DFT results

| Crystal | System | Functional | Remark | Activation barrier from the separately adsorbed reactants [eV] |
|---|---|---|---|---|
| reaction Mo(CH2CHCH2)Cp(CO)2* + H* → MoCp(CO)2* + CH3CHCH2* on Mo(321) | - | rev-vdW-DF2 | this method missed its lab check; an adsorbate's ring lies on the surface, and has nearly left its metal; the saddle is only one stage's, and another may be higher; the barrier may be far too high, as the path may not begin at the reactant's lowest pose; DFT didn't follow the whole path | 1.42 |
| reaction Rh(MeCp)(chd)* + O* → Rh(cyclo[CH2CHCHCHCHCH])(MeCp)* + OH* on Rh(100) | chd: 1,3-cyclohexadiene | optB88-vdW//rev-vdW-DF2 | the same calculation in rev-vdW-DF2 missed its lab check; an adsorbed state has a lower form, perhaps behind a barrier; a lower minimum lies just before the saddle; the top lies below the separated reactants or products | -0.71 |